Simulation summary

DFT (PBEsol) run on antiperovskite InLu3N in Pm-3m finished: net magnetization = 0.00 μ_B/atom